{"compound": "hafnium molybdenum zirconium nitride HfMoZr4N6", "space_group": "Pm, no. 6", "method": "MACE-MPA-0 (machine-learned potential)", "Debye temperature derived from elastic moduli [K]": 536.0}
{"compound": "Mg4BC", "space_group": "P3m1", "method": "DFT (r2SCAN)", "Debye temperature derived from elastic moduli [K]": 618.8}
{"compound": "HfW3C4", "space_group": "C2/m", "method": "DFT (PBEsol)", "Debye temperature derived from elastic moduli [K]": 537.2}
{"compound": "Au2C3Se3", "space_group": "P-1, no. 2", "method": "PET-OMAD-S (machine-learned potential)", "Debye temperature derived from elastic moduli [K]": 156.5}
{"compound": "platinum nickel germanide Pt5NiGe3", "space_group": "Amm2, no. 38", "method": "DFT (PBEsol)", "Debye temperature derived from elastic moduli [K]": 231.6}
{"compound": "Zn4CdMgS2Se4", "space_group": "P1, no. 1", "method": "hybrid DFT (HSE06)", "Debye temperature derived from elastic moduli [K]": 273.6}
{"compound": "Mo-Ru-Cu compound Mo2RuCu", "space_group": "P4mm, no. 99", "method": "DFT (PBEsol)", "Debye temperature derived from elastic moduli [K]": 340.8}
{"compound": "La2SnPbO2", "space_group": "P4mm", "method": "SevenNet-0 (machine-learned potential)", "Debye temperature derived from elastic moduli [K]": 169.6}
{"compound": "strontium copper arsenide SrCuAs", "space_group": "P-6m2, no. 187", "method": "DFT (PBEsol)", "Debye temperature derived from elastic moduli [K]": 320.4}
{"compound": "hafnium tin zinc nitride HfSnZnN", "space_group": "Cmcm, no. 63", "method": "PET-OMAD-S (machine-learned potential)", "Debye temperature derived from elastic moduli [K]": 220.3}
{"compound": "Zr3GeO8", "space_group": "P-43m", "method": "DFT (PBEsol)", "Debye temperature derived from elastic moduli [K]": 599.9}
{"compound": "BaSrV4Mo2O16", "space_group": "C2/m", "method": "SevenNet-0 (machine-learned potential)", "Debye temperature derived from elastic moduli [K]": 186.8}
{"compound": "TaPdZn2", "space_group": "P4/mmm", "method": "DFT (PBEsol)", "Debye temperature derived from elastic moduli [K]": 288.6}
{"compound": "vanadium ruthenium gallium silicide V2Ru4GaSi", "space_group": "P42/mmc, no. 131", "method": "MACE-MPA-0 (machine-learned potential)", "Debye temperature derived from elastic moduli [K]": 492.4}
{"compound": "La4PSb3", "space_group": "Cmmm, no. 65", "method": "SevenNet-l3i5 (machine-learned potential)", "Debye temperature derived from elastic moduli [K]": 224.8}
{"compound": "Mg2Ge2PAs3", "space_group": "C2", "method": "DFT (r2SCAN)", "Debye temperature derived from elastic moduli [K]": 325.0}
{"compound": "Mn-Fe-Co compound Mn2Fe5Co", "space_group": "P-6m2, no. 187", "method": "DFT (PBEsol)", "Debye temperature derived from elastic moduli [K]": 687.2}
{"compound": "Sr-Ca-Au compound SrCa4Au2", "space_group": "P21/m, no. 11", "method": "DFT (PBEsol)", "Debye temperature derived from elastic moduli [K]": 157.2}
{"compound": "francium chromium selenide FrCrSe2", "space_group": "R3m, no. 160", "method": "DFT (PBEsol)", "Debye temperature derived from elastic moduli [K]": 222.7}
{"compound": "magnesium silver titanium sulfide MgAg2TiS4", "space_group": "I-4, no. 82", "method": "DFT (PBEsol)", "Debye temperature derived from elastic moduli [K]": 210.5}
{"compound": "magnesium zirconium titanium oxide Mg4Zr3TiO12", "space_group": "P-1, no. 2", "method": "MACE-MPA-0 (machine-learned potential)", "Debye temperature derived from elastic moduli [K]": 634.5}
{"compound": "Sc3Y5As2P6", "space_group": "R-3m, no. 166", "method": "PET-OMAD-S (machine-learned potential)", "Debye temperature derived from elastic moduli [K]": 420.8}
{"compound": "PbSnBeMgAs4", "space_group": "I-4, no. 82", "method": "PET-MAD-S 1.6 (machine-learned potential)", "Debye temperature derived from elastic moduli [K]": 258.3}
{"compound": "Sr2CdPAs", "space_group": "Cmc21", "method": "SevenNet-0 (machine-learned potential)", "Debye temperature derived from elastic moduli [K]": 213.1}
{"compound": "Lu-Au-Cu compound Lu2AuCu", "space_group": "Pmc21, no. 26", "method": "DFT (r2SCAN)", "Debye temperature derived from elastic moduli [K]": 188.8}
{"compound": "Bi3Ca3As2PSe2S", "space_group": "P1, no. 1", "method": "hybrid DFT (HSE06)", "Debye temperature derived from elastic moduli [K]": 265.7}
{"compound": "barium gold tin selenide BaAu2SnSe4", "space_group": "I222, no. 23", "method": "PET-OMat-S (machine-learned potential)", "Debye temperature derived from elastic moduli [K]": 118.3}
{"compound": "BaHAt", "space_group": "P4/nmm, no. 129", "method": "DFT (PBEsol)", "Debye temperature derived from elastic moduli [K]": 167.1}
{"compound": "Zr6C2O", "space_group": "Pnnm, no. 58", "method": "DFT (PBEsol)", "Debye temperature derived from elastic moduli [K]": 417.2}
{"compound": "indium aluminum phosphide In2Al3P5", "space_group": "C2, no. 5", "method": "MACE-MPA-0 (machine-learned potential)", "Debye temperature derived from elastic moduli [K]": 405.2}
{"compound": "Zn2BeSeTe2", "space_group": "P3m1, no. 156", "method": "DFT (PBEsol)", "Debye temperature derived from elastic moduli [K]": 267.4}
{"compound": "MoCo2Cu", "space_group": "I4/mmm", "method": "HSE03", "Debye temperature derived from elastic moduli [K]": 480.4}